Crystal	Case	Theory	Remark	Result
Ga0.75Sc0.25N with 4.17% cation-site In doping in the layered-hexagonal (h-BN-type) phase, layers held planar	stress-free, one quasi-random Ga34Sc12In2N48 cell	DFT (r2SCAN)	not checked against measurements	lattice parameter a 3.433 angstrom; c 4.619 angstrom
interstitial N at the Σ5(310)[001] STGB in CsCl-type NiAl	1.29 solute atoms per nm²	RPBE	not checked against measurements	segregation energy relative to the equivalent site in bulk NiAl (negative if bound), most stable site -1.25 eV
clean α-Al2O3(0001) slab	Al atom (in CH3Al; bonded to C, and to 3 O of the surface) of reacted AlHMe2 (split into CH3Al (on O), H (on Al) and CH3 (on Al)), coverage 0.73 per nm²	HSE06 ΔSCF on r2SCAN+rVV10 geometries	not checked against measurements; other products may be lower	core-level Al 2p3/2 binding-energy shift (relative to Al bonded to H and 2 C in gaseous AlHMe2) -0.95 eV
β-Mo2N(001) surface reaction Mo(NH2)F4(ad) + H(ad) → Mo(NH2)F3(ad) + HF(ad) (Mo/N termination)	-	RPBE//rev-vdW-DF2	this method puts whole depositions too far uphill	ΔE_rxn (species adsorbed separately) 1.13 eV
wurtzite Ga0.75Sc0.25N with Y on 4.17% of the cation sites	stress-free, one quasi-random Ga34Sc12Y2N48 cell, lowest unconstrained path found for polarization reversal in 48 formula units	DFT (PBEsol)	not checked against measurements	energy barrier to polarisation reversal, ΔE_b 79.8 meV per formula unit
gas-phase dissociative electron attachment e⁻ + GaF3(NHMe2) → GaF2(NHMe2) + F⁻	-	r2SCAN-D4//ωB97X-D3(BJ)	not checked against measurements	thermodynamic energy threshold E_thr at 0 K 2.31 eV
OH-terminated amorphous SiO2 (4.1 OH nm⁻²)	reaction Ru(chd)(CO)3 → Ru(chd)(CO)2* + CO (Ru(chd)(CO)3 = tricarbonyl(1,3-cyclohexadiene)ruthenium) at a full inhibitor layer of butylphosphonic acid (bound by BuPO3H2 + OH* → PC4H10O3* + H2O; 3.4 per nm²), less one molecule per cell,, 1.45 nm² cell, gas at 10 Pa	transition-state theory on HSE06-D3(BJ)//r2SCAN+rVV10	not checked against measurements; from a constrained structure, not a true saddle; one patch of a glass that a learned potential made; the slab has a lower form; with estimated vibrations	log10 of the site-normalised net rate (s⁻¹) at 150 °C, parallel reactions not considered -17.8; log10 of the site-normalised net rate (s⁻¹) at 250 °C, parallel reactions not considered -14.4; log10 of the site-normalised net rate (s⁻¹) at 350 °C, parallel reactions not considered -12.1
amorphous InGaZnO4 of low density (5.53 g/cm³)	O atom (neighbours Ga at 1.84 Å (which has 4 O), Zn at 1.96 Å (4 O), In at 2.04 Å (4 O); 2.08 Å from the defect) at an O vacancy (charge +1; the missing O was bonded to 2 In and 1 Ga; nearest metals In at 2.0 Å, In at 2.2 Å, Ga at 2.8 Å, Zn at 3.8 Å and Zn at 4.0 Å)	HSE06 on r2SCAN geometries	not checked against measurements; a learned potential made the glass; this form is never the stable one in HSE06	Fermi contact coupling A_iso of ¹⁷O -45.6 MHz; oxygen-17 principal hyperfine parameter A of smallest magnitude -36.8 MHz; ¹⁷O hyperfine principal value (intermediate in magnitude) -37.0 MHz; largest-magnitude ¹⁷O A-tensor principal component -63.1 MHz
surface reaction NiO(Me-amd)(ads) → Ni(Me-amd)(ads) + O(ads) on Ni(111)	Me-amd: N,N'-dimethylacetamidinate	RPBE//rev-vdW-DF2	this method puts whole depositions too far uphill	ΔE_rxn (species adsorbed separately) -0.07 eV
gaseous SiMe3(OH)	name: hydroxytrimethylsilane	ωB97X-D3(BJ)	-	energy of zero-point vibrations 3.406 eV
(001)-oriented TiO2/SnO2 superlattice in the rutile structure	1 and 1 cation planes in turn, stress-free, space group Cmm2, the ideal rutile cell's axes a ≤ b, single domain at 0 K and fixed strain	DFT (PBEsol)	the same calculation in r2SCAN+rVV10 missed its lab check; undoped rutile TiO2 comes out much too soft	cross-plane relative permittivity ε_r between applied fields of ±1 MV/cm 44.9; polarization induced by 1 MV/cm (normal to the layers, in the stiffer sense) 3.28 μC/cm²; energy density stored at 1 MV/cm (normal to the layers, in the stiffer sense) 1.58 J/cm³; polarization induced by 1 MV/cm (normal to the layers, in the softer sense) 4.49 μC/cm²; energy density stored at 1 MV/cm (normal to the layers, in the softer sense) 2.41 J/cm³
SiCl3F* → SiCl2F* + Cl* on the Si-terminated CoSi2(111) surface	-	rev-vdW-DF2	-	d_TS(Si-Cl), breaking bond 2.23 angstrom; ν_imag of the transition state (magnitude, slab frozen) 115 1/cm; Q_ads^TS (Bader, net) -0.22 e; ZPE(TS) − ZPE(reactant state) -0.03 eV
bilayer of GaSe-type In2SSe (Se-In-In-S from the bottom) on InSe in AbbA BaaB stacking	sites lettered from the bottom, anions in capitals, strained to a common lattice	HSE06 on r2SCAN+rVV10 geometries	not checked against measurements	calculated E_g 1.96 eV
amorphous Ga-Zn oxide (Ga:Zn = 1:5)	Ga atom (neighbours O at 1.85, 1.86 and 1.92 Å; nearest metal Ga at 3.12 Å; 1.73 Å from the defect) with the most spin in its sphere at an O vacancy (charge +1; the missing O was bonded to 1 Ga and 2 Zn; nearest metals Ga at 1.7 Å, Zn at 1.9 Å, Zn at 2.3 Å, Zn at 3.3 Å and Zn at 3.6 Å)	LAK on r2SCAN geometries	not checked against measurements; a learned potential made the glass; the structure isn't a minimum in HSE06; the isotropic part lacks core polarization; this form is never the stable one in HSE06	⁶⁹Ga Fermi-contact hyperfine constant 1770 MHz; principal hyperfine parameter A_ii(⁶⁹Ga), smallest by absolute value 1699 MHz; ⁶⁹Ga HFC tensor principal value of intermediate magnitude 1700 MHz; ⁶⁹Ga hyperfine tensor eigenvalue of greatest magnitude 1912 MHz
GeO2 with an amorphous structure	reaction Ge-O + HF → Ge-F + H-O of one molecule with one Ge-O bond, at one 1.77 Å bond picked for a low product, with the attacked Ge bonded to 4 O, and the leaving O to 2 Ge at an angle of 114° to the bond	PBE0-D3(BJ) on r2SCAN+rVV10 geometries	not checked against measurements; a learned potential made the glass	E(pre-reaction complex) − E(empty glass) − E(free molecule) -0.16 eV
Σ39 (111) twist grain boundary in fcc Al	-	DFT (r2SCAN)	this method missed its lab check	γ_GB 0.318 J m⁻²; GB excess volume per unit area 0.20 angstrom